First-principles data

tetragonal Ag2 F5 Na3 (I4/mmm) / PBE / atomic volume: 14.4 A^3/atom
Ca2N (R-3m) / r2SCAN+D3(BJ) (remark: doubtful: it includes the strain energy of another functional's geometry) / E_f: -0.94 eV per atom
rhombohedral LiBiO3 (lithium bismuthate) (R-3c) / LDA / CBM effective mass: 0.43 m_e
rhombohedral Ca1 O2 Zn1 (R-3m), ordered, space group R-3m, 38% unlike pairs / LDA (remark: doubtful: it includes the strain energy of another functional's geometry) / E_f: -2.35 eV per atom